With optB86b-vdW, we obtain for a 5-layer stack of InSe in AbbA CaaC BccB CaaC AbbA stacking (sites labeled bottom to top, uppercase for anions and lowercase for cations) (remark: not checked against measurements; sensitive to the choice of valence shells) an out-of-plane distance between the interfacial atomic planes of layers 1 and 2 from the bottom of 3.015 Å, an out-of-plane distance between the interfacial atomic planes of layers 2 and 3 from the bottom of 3.012 Å, an out-of-plane distance between the interfacial atomic planes of layers 3 and 4 from the bottom of 3.012 Å and an out-of-plane distance between the interfacial atomic planes of layers 4 and 5 from the bottom of 3.015 Å. With LDA, we obtain for a 6-layer WSe2 stack with AbA CaC AbA BcB AbA BcB stacking (sites labeled bottom to top, uppercase for anions and lowercase for cations) (remark: not checked against measurements) an out-of-plane distance between the interfacial atomic planes of layers 1 and 2 from the bottom of 3.078 Å, an out-of-plane distance between the interfacial atomic planes of layers 2 and 3 from the bottom of 3.087 Å, an out-of-plane distance between the interfacial atomic planes of layers 3 and 4 from the bottom of 3.087 Å, an out-of-plane distance between the interfacial atomic planes of layers 4 and 5 from the bottom of 3.087 Å and an out-of-plane distance between the interfacial atomic planes of layers 5 and 6 from the bottom of 3.079 Å. With optB86b-vdW, we obtain for 4L GaS (AbbA/BccB/AbbA/BaaB) (sites labeled bottom to top, uppercase for anions and lowercase for cations) (remark: not checked against measurements) an out-of-plane distance between the interfacial atomic planes of layers 1 and 2 from the bottom of 3.128 Å, an out-of-plane distance between the interfacial atomic planes of layers 2 and 3 from the bottom of 3.121 Å and an out-of-plane distance between the interfacial atomic planes of layers 3 and 4 from the bottom of 3.158 Å. Calculations on a 6-layer stack of BN in Ab Bc Ca Ab Ca Bc stacking (sites labeled bottom to top, uppercase for anions and lowercase for cations) with rev-vdW-DF2 (remark: not checked against measurements) yield an out-of-plane distance between the interfacial atomic planes of layers 1 and 2 from the bottom of 3.272 Å, an out-of-plane distance between the interfacial atomic planes of layers 2 and 3 from the bottom of 3.261 Å, an out-of-plane distance between the interfacial atomic planes of layers 3 and 4 from the bottom of 3.260 Å, an out-of-plane distance between the interfacial atomic planes of layers 4 and 5 from the bottom of 3.261 Å and an out-of-plane distance between the interfacial atomic planes of layers 5 and 6 from the bottom of 3.272 Å. With LDA, we obtain for a 6-layer stack of WS2 in AbA BcB AbA BcB CaC AbA stacking (sites lettered from the bottom, anions in capitals) (remark: not checked against measurements) an out-of-plane distance between the interfacial atomic planes of layers 1 and 2 from the bottom of 2.934 Å, an out-of-plane distance between the interfacial atomic planes of layers 2 and 3 from the bottom of 2.943 Å, an out-of-plane distance between the interfacial atomic planes of layers 3 and 4 from the bottom of 2.944 Å, an out-of-plane distance between the interfacial atomic planes of layers 4 and 5 from the bottom of 2.941 Å and an out-of-plane distance between the interfacial atomic planes of layers 5 and 6 from the bottom of 2.934 Å. With r2SCAN+rVV10, we obtain for 4L GaSe (AbbA/BccB/AbbA/BaaB) (sites labeled bottom to top, uppercase for anions and lowercase for cations) an out-of-plane distance between the interfacial atomic planes of layers 1 and 2 from the bottom of 3.308 Å, an out-of-plane distance between the interfacial atomic planes of layers 2 and 3 from the bottom of 3.301 Å and an out-of-plane distance between the interfacial atomic planes of layers 3 and 4 from the bottom of 3.331 Å.